First-principles data

[rev-vdW-DF2] GeH4 adsorbed on bare Ta(110), coverage 0.81 per nm², reacted: split into GeH (on Ta) and 3 × H (on Ta), 3 Ge-H bonds opened: closest bonding distance of adsorbate Ge to surface Ta = 2.58 Å